Computed values

intermetallic Ti₂Nb₄Ni₉ (space group #8) was studied in HSE06 hybrid DFT, where its density of states within about 0.4 eV of the Fermi level equals 0.618 states/eV per atom.
An isolated sheet of Zr₂SSe₂Te (space group #8) (2 layers thick) was studied in rVV10, where its calculated band gap equals 0.00 eV.
Within PET-OMat-S (machine-learned potential), intermetallic MgHfZnCd (space group #47) is found to have an energy of mixing from MgHfZn2 and MgHfCd2 in the P4/mmm structure of 24.45 meV/atom.
Within r2SCAN+rVV10, Ti₄C₃As (space group #194) is found to have a density of states within about 0.4 eV of the Fermi level of 0.338 states/eV per atom.